* Pd5Ag2Bi (C2/m), neutral Pd-on-Bi antisite, 32-atom cell: LDA N(E) within ~0.4 eV of EF 0.743 states/eV per atom
* tetragonal GeSmTi (No. 139): r²SCAN (remark: doubtful: the cell isn't fully relaxed) total magnetic moment per atom 2.37 μ_B/atom
* tetragonal ordered RuGe0.125Si0.875 (No. 123), Sb_Si defect (site 5 of 5), 14.3% Sb-doped: rev-vdW-DF2 N(E) within ~0.4 eV of EF 0.294 states/eV per atom
* monoclinic Ag2CdS3SeSi (No. 8), (010) slab, 7.8 Å slab: MS0 EA 4.22 eV
* tetragonal NbRh (No. 123), (101) slab, 6.8 Å slab: r2SCAN+D3(BJ) N(E) within ~0.2 eV of EF 1.116 states/eV per atom
* rhombohedral ordered Cd0.2Zn0.8Se0.4Te0.6 (No. 160), (11-20) slab, 4.2 Å slab: HSE calculated band gap Eg 3.17 eV
* trigonal C2Nb2TaV (No. 156), (11-20) slab, 6.1 Å slab: r2SCAN+SOC work function φ 3.37 eV
* tetragonal BaPdTe (No. 109): GGA-PBEsol single-crystal elastic constant C33 118.0 GPa, single-crystal elastic constant C44 20.83 GPa, Poisson's ratio (Voigt–Reuss–Hill average) 0.318, longitudinal sound velocity vl (polycrystalline) 3.589 km/s, speed of sound (shear waves, polycrystal) 1.854 km/s, θD^el 202.7 K
* rhombohedral AgAu2Zn4 (No. 166), (10-11) slab, 7.4 Å slab: r2SCAN+SOC work function φ 4.32 eV
* Heusler Co2MnSn, Ga_Sn defect, 12.5% Ga-doped: r²SCAN N(E) within ~0.4 eV of EF 0.606 states/eV per atom, spin polarization around the Fermi energy -4.40 %, net spin magnetization integrated over the cell 41.17 Bohr magnetons, max. atomic spin moment ms 3.504 Bohr magnetons
* Zr2ZnAl (Amm2), (010) surface, 5.0 Å film: GGA-PBEsol surface energy σ 1.81 J m⁻²
* orthorhombic Co2In4Sc5 (No. 55), (100) slab, 3.7 Å slab: GGA-PBEsol N(E) within ~0.2 eV of EF 1.082 states/eV per atom, spin polarization around the Fermi energy 9.32 %, max. atomic spin moment ms 0.660 Bohr magnetons